DFT results

| Crystal | Space group | Case | Functional | Remark | ν at 50% cumulative κL [THz] | MFP below which phonons contribute 50% of the lattice thermal conductivity [nm] |
|---|---|---|---|---|---|---|
| corundum (Al2O3) | - | Fe incorporated on the Al sublattice, neutral defect with 5 unpaired electrons, concentration 1 × 10²⁰ cm⁻³, T = 300 K, RTA | PBEsol (partly with r2SCAN force constants) + T-matrix and Boltzmann transport | the same calculation in r2SCAN missed its lab check; leaves out scattering by the defect's spin or reorientation | 4.3 | 49 |
| GaN | - | Be incorporated on the Ga sublattice, charge state -1, free-carrier scattering neglected, defect concentration 1 × 10²⁰ cm⁻³, T = 300 K, RTA | PBEsol (partly with r2SCAN force constants) + T-matrix and Boltzmann transport | the same calculation in r2SCAN missed its lab check on dopants that give free carriers; the defect's scattering is probably a little low | 2.4 | 690 |
| alpha-BeO | - | C incorporated on the Be sublattice, charge state +2, free-carrier scattering neglected, defect concentration 1 × 10²⁰ cm⁻³, T = 300 K, RTA | PBEsol (partly with r2SCAN force constants) + T-matrix and Boltzmann transport | the same calculation in r2SCAN missed its lab check on dopants that give free carriers; the defect's scattering is probably a little low | 6.1 | 120 |
| Si | - | substitutional N, charge state +1, free-carrier scattering neglected, defect concentration 1 × 10²⁰ cm⁻³, T = 300 K, RTA | PBEsol (partly with r2SCAN force constants) + T-matrix and Boltzmann transport | the same calculation in r2SCAN missed its lab check on dopants that give free carriers | 1.8 | 1200 |
| AlAs | - | La incorporated on the Al sublattice, 1e20 neutral defects per cm³ at 300 K, in the relaxation time approximation | r2SCAN + T-matrix and Boltzmann transport | this method missed its lab check | 2.9 | 60 |
| zinc-blende GeSi | F-43m | Be on Ge's site, ordered model, charge -2, no free-carrier scattering, 1e20 defects/cm³, 300 K, relaxation-time approximation | HSE06 (partly with r2SCAN force constants) + T-matrix and Boltzmann transport | the same calculation in r2SCAN missed its lab check on dopants that give free carriers; from a small supercell, whose images affect the defect strongly; the real, disordered material conducts heat much less well | 1.8 | 850 |
| ZnInGaO4 | No. 160 | B incorporated on the Zn sublattice, modeled as ordered, q = +1 defects at 1E20/cm³, 300 K, single-mode relaxation-time approximation, no phonon scattering by electrons or holes | HSE06 (partly with r2SCAN force constants) + T-matrix and Boltzmann transport | the same calculation in r2SCAN missed its lab check on dopants that give free carriers; the defect's scattering is probably a little low; the real, disordered material conducts heat much less well | 1.3 | 300 |
| monoclinic HfO2 | P21/c | interstitial H, charge +1, no free-carrier scattering, 1e20 defects/cm³, 300 K, relaxation-time approximation | r2SCAN + T-matrix and Boltzmann transport | this method missed its lab check on dopants that give free carriers; the defect's scattering is probably a little low; the host's anharmonic force constants fit less well than usual | 2.3 | 42 |
| 4H-SiC | - | Ga incorporated on the Si sublattice, 4H, hexagonal silicon site, -1 charge state, defect density 1e20 cm⁻³, electron-phonon scattering neglected, relaxation time approximation at 300 K | r2SCAN + T-matrix and Boltzmann transport | this method missed its lab check on dopants that give free carriers; the defect's scattering is probably a little low | 2.7 | 1200 |
| beta-Ga2O3 | No. 12 | oxygen vacancies, RTA solution at 300 K, tetracoordinated oxygen site, charge-neutral, 1×10²⁶ defects/m³ | HSE06 (partly with r2SCAN force constants) + T-matrix and Boltzmann transport | the same calculation in r2SCAN missed its lab check; a lower structure may have been missed; this charge state may not be the stable one | 2.1 | 70 |
| C | No. 227 | substitutional Sc, charge state -1, free-carrier scattering neglected, defect concentration 1 × 10²⁰ cm⁻³, T = 300 K, RTA | HSE06 (partly with r2SCAN force constants) + T-matrix and Boltzmann transport | the same calculation in r2SCAN missed its lab check on dopants that give free carriers; may not be converged in the phonon mesh; from a small supercell, whose images affect the defect strongly | 9.5 | 210 |
| β-Si3N4 | - | Na incorporated on the Si sublattice, charge state -3, free-carrier scattering neglected, defect concentration 1 × 10²⁰ cm⁻³, T = 300 K, RTA | r2SCAN + T-matrix and Boltzmann transport | this method missed its lab check on dopants that give free carriers; the defect's scattering is probably a little low; this method makes the pure crystal's conductivity far too high | 2.6 | 440 |
| MgO | - | C incorporated on the O sublattice, charge state +4, off-site C (interstitial–vacancy-like), free-carrier scattering neglected, defect concentration 1×10²⁰ cm⁻³, 300 K, RTA | r2SCAN + T-matrix and Boltzmann transport | this method missed its lab check on dopants that give free carriers; the defect's scattering is probably a little low | 5.0 | 28 |
| GaAs | - | Ba incorporated on the Ga sublattice, charge state -1, off-center Ba, free-carrier scattering neglected, defect concentration 1×10²⁰ cm⁻³, 300 K, RTA | r2SCAN + T-matrix and Boltzmann transport | this method missed its lab check on dopants that give free carriers; the defect's scattering is probably a little low; rough, as an atom is too loosely held to be harmonic | 2.4 | 56 |
| monoclinic ZrO2 | P21/c | In on Zr's site, charge -1, no free-carrier scattering, 1e20 defects/cm³, 300 K, relaxation-time approximation | PBEsol (partly with r2SCAN force constants) + T-matrix and Boltzmann transport | the same calculation in r2SCAN missed its lab check on dopants that give free carriers; the defect's scattering is probably a little low; the host's anharmonic force constants fit less well than usual | 2.8 | 27 |
| zinc-blende InP | F-43m | Ta on In's site, neutral, 2 unpaired electrons, 1e20 defects/cm³, 300 K, relaxation-time approximation | HSE06 (partly with r2SCAN force constants) + T-matrix and Boltzmann transport | the same calculation in r2SCAN missed its lab check; leaves out scattering by the defect's spin or reorientation; from a small supercell, whose images affect the defect strongly | 1.4 | 440 |